Computed values

InGaZnO4 (amorphous), O atom (bonded to 1 In and 2 Ga at 1.89 to 2.20 Å), pristine structure from quench run 1
functional: r2SCAN with semicore states
remark: such values missed their lab check; a learned potential made the glass
¹⁷O quadrupolar coupling constant C_Q: 4.93 MHz